Computed values

Formula  System  Method  Remark  Initial-state shift in Zr 3d core-electron binding energy (ΔCEBE) from its perfect-crystal value, for a single atom 2.4 Å from the defect center [eV]  Initial-state shift in Zr 3d core-electron binding energy (ΔCEBE) from its perfect-crystal value, for a single atom 2.6 Å from the defect center [eV]  Initial-state shift in Zr 3d core-electron binding energy (ΔCEBE) from its perfect-crystal value, for a single atom 4.0 Å from the defect center [eV]  Initial-state shift in Zr 3d core-electron binding energy (ΔCEBE) from its perfect-crystal value, for a single atom 4.5 Å from the defect center [eV]
monoclinic ZrO₂  Hf-F pair (Hf(Zr)–Fᵢ), in the q = -1 charge state  r²SCAN  such values missed their lab check, which had only other elements  0.18  -0.09  0.00  -0.26